Simulation summary

α-Al₂O₃ (R3̄c), defect pair of a Zr substitutional on Al and a Ca substitutional on Al, charge +2, spin 1, about C1 symmetry, nucleus: Ca with 6 O at 2.06 to 2.37 Å, part of the defect, 4.08 Å from the atom with the most spin by PBEsol on HSE06 geometries -> quadrupole coupling eQVzz/h of ⁴³Ca 4.30 MHz, net spin on the atom (in its Voronoi cell) 0.032 electrons
wurtzite AlN (P63mc), Ca on Al's site next to Ga on Al's site, charge 0, spin 1/2, about C1 symmetry, nucleus: Ca with 5 N at 2.18 to 2.92 Å, part of the defect, 2.22 Å from the atom with the most spin by hybrid DFT (HSE06) -> quadrupole coupling eQVzz/h of ⁴³Ca -3.97 MHz, field-gradient asymmetry η 0.32, net spin on the atom (in its Voronoi cell) 0.047 electrons, net s spin on the atom (in its PAW sphere) 0.004 electrons, net p spin on the atom (in its PAW sphere) 0.013 electrons, net d spin on the atom (in its PAW sphere) 0.032 electrons